Li2MgCl4 [Cmmm] by DFT (LDA) -> depth of absorption at 30.4 nm by TDDFT 428.1 nm, depth of absorption at 58.4 nm by TDDFT 11.7 nm, reflectance at 30.4 nm by TDDFT 0.24 %, reflectance at 58.4 nm by TDDFT 8.8 %, depth of absorption at 30.4 nm over that at 58.4 nm 36.6